Simulation summary

Al2 Ga2 O8 Sn1 (C2/m), ε_[001] = +1%, uniaxial; revPBE; hole effective mass m_h* harmonically averaged over directions: 3.065 mₑ; energy relative to the unstrained structure: 0.732 meV per atom; σ_uniaxial (tensile > 0): 2.032 GPa